Computed values

At the PBEsol level, a neutral Al vacancy defect in a sheet of magnesium alanate (44-atom cell, from the pure elements) shows an energy of formation of 6.2 eV.
According to PBE, the NbTa₂CN₂(010) surface [Amm2] (4.6 Å film) has a DOS within ~0.2 eV of EF of 1.021 states/eV per atom.
At the PET-OMAD-S (machine-learned potential) level, Ga₂Al₃AsSb₄ [Cm] shows a polycrystalline longitudinal sound velocity of 4.396 km s⁻¹, a shear sound speed (polycrystalline) of 2.486 km s⁻¹ and a θD^el of 272.4 K.
At the r2SCAN level, the (0001) surface of corundum-type In2O3 [R-3c] (4.9 Å film) shows a mean distance to the closest neighbouring atom of 2.031 Å, an extent of the slab's atomic coordinates along the surface normal of 3.181 Å and a shortest interatomic distance of 1.998 Å.
At the PBEsol level, the zinc blende SiGe(110) surface (9.8 Å film, hydrogen-capped) shows an IP of 4.5 eV.
At the vdW-DF-cx level, PtPd₃Ge₂Si₂ [Pm] (remark: doubtful: it includes the strain energy of another functional's geometry) shows a ΔEf of -0.5 eV/atom.
At the PBE level, Sn at the Al position in AlGaB₄N₆ [Cm] (1 in 6) shows a total spin magnetic moment of the cell of 1 μB and a highest spin magnetic moment among all atomic sites of 0.190 μB.
According to PBEsol, the TiNbO₄(100) surface [Cmmm] (9.9 Å film) has a surface energy σ of 1.0 J/m^2.